DFT results

N-doped amorphous In-Zn-O (one N_O, In:Zn = 1:2), O site, originally CN = 4 with r(Zn–O) = 2.02, 2.04 Å and r(In–O) = 2.09, 2.16 Å by DD-PBE0 (remark: a learned potential made the glass; not checked against measurements, and a related check on crystals missed; a single hole may be bound too weakly; one site in one model) => effective U parameter (correlation energy) -0.15 eV
interstitial O₂ in amorphous In-Ga-O (In:Ga = 2:1), at a site beside a void where it rests at charge 0 as a triplet O2 molecule, with O bonded to In at 2.60 Å, and O bonded to In at 2.54 Å by HISS (remark: a learned potential made the glass; not checked against measurements, and a related check on crystals missed; one site in one model; includes a lasting rearrangement of the glass) => effective U parameter (correlation energy) 0.00 eV
N on O's site in amorphous In2O3, at an O site originally bonded to In at 2.06 Å, In at 2.13 Å, In at 2.21 Å, In at 2.44 Å by HISS (remark: a learned potential made the glass; not checked against measurements, and a related check on crystals missed; a single hole may be bound too weakly; one site in one model) => effective U parameter (correlation energy) -0.56 eV
an N vacancy near the interface of Al2O3 on GaN(0001), 6.1 Å into the GaN from interface 2, the N face, (000-1), of GaN against Al2O3, at a site bonded to 4 Ga by HSE06 hybrid DFT (remark: one site in one model; not converged with the cell's size; this method missed its lab check) => effective correlation energy U_eff at charge state +2 -0.26 eV
H_i in the interfacial region of SiO₂ on Si(111), within amorphous SiO₂, 0.1 Å off interface 2, attached to 2 Si in charge state q = +1, to 1 Si in charge state q = -1 by HISS (remark: one site in one model; the same calculation in HSE06 missed its lab check) => effective correlation energy U_eff at charge state 0 0.04 eV
N on O's site in amorphous InGaZnO4 of low density (4.75 g/cm³), at an O site originally bonded to Ga at 1.83 Å, In at 2.10 Å, In at 2.21 Å by HISS (remark: a learned potential made the glass; not checked against measurements, and a related check on crystals missed; a single hole may be bound too weakly; one site in one model) => effective U parameter (correlation energy) 1.67 eV
interstitial H near the interface of amorphous HfO2 on amorphous Al2O3, 1.9 Å into the amorphous Al2O3 from interface 2, bonded to 1 O at charge +1, bonded to 2 Hf at charge -1 by HSE06 hybrid DFT (remark: one site in one model; the H stays a proton, with its electrons on the stack's own atoms; its depth differs with its charge; this method missed its lab check) => effective correlation energy U_eff at charge state 0 -2.00 eV
missing N atom near the SiO₂-on-Si₃N₄ interface, within a-Si₃N₄, 6.2 Å beyond interface 2, first shell of 3 Si by HISS (remark: one site in one model; the same calculation in HSE06 missed its lab check) => effective correlation energy U_eff at charge state -1 0.49 eV, effective correlation energy U_eff at charge state -2 0.06 eV
substitutional N at the O site in a-InGaZnO with In:Ga:Zn = 4:1:1, O site, original bond lengths 2.07 Å (Ga) and 2.18, 2.19, 2.20 Å (In) by HISS (remark: a learned potential made the glass; not checked against measurements, and a related check on crystals missed; a single hole may be bound too weakly; one site in one model) => effective U parameter (correlation energy) 0.34 eV
an O vacancy near the interface of orthorhombic Hf0.5Zr0.5O2(100) on amorphous Al2O3, 0.0 Å into the amorphous Al2O3 from interface 1, at a site bonded to 2 Al + 1 Hf + 1 Zr by r2SCAN meta-GGA (remark: one site in one model; the same calculation in HSE06 missed its lab check) => effective correlation energy U_eff at charge state 0 0.76 eV
near-interface dangling-bond defect on a Si atom bonded to three O atoms, in SiO₂ on the polar (0001)/(000-1) surfaces of 4H-SiC, 4.6 Å deep in amorphous SiO₂ measured from interface 1, SiO₂ on the (0001) Si face of 4H-SiC by TASK (remark: one site in one model; the same calculation in HSE06 missed its lab check) => effective correlation energy U_eff at charge state 0 1.56 eV
an O vacancy near the interface of orthorhombic Hf0.5Zr0.5O2(100) on amorphous SiO2, 1.8 Å into the orthorhombic Hf0.5Zr0.5O2 from interface 2, at a site bonded to 1 Hf + 2 Zr by HISS (remark: one site in one model; not converged with the cell's size; the same calculation in HSE06 missed its lab check) => effective correlation energy U_eff at charge state +1 0.26 eV